First-principles data

HfAl (Cmcm) (0.2 at.% Hf-rich) was studied in PBEsol + dilute-defect thermodynamics (remark: the same calculation in r2SCAN missed its lab check on diffusion in compounds; a lower path may exist), where its effective activation energy at 300 °C of diffusion by the Al antisite-vacancy pair, formation plus migration (along a) equals 7.31 eV and its effective activation energy at 300 °C of diffusion by the divacancy, formation plus migration (along a) equals 5.26 eV.

Al5Mo (R-3c) (0.2 at.% excess Mo) was studied in r2SCAN + dilute-defect thermodynamics (remark: this method missed its lab check on diffusion in compounds; uses lower magnetic states in which it wasn't relaxed), where its effective activation energy at 300 °C of diffusion by the Al antisite-vacancy pair, formation plus migration (in the basal plane) equals 10.34 eV.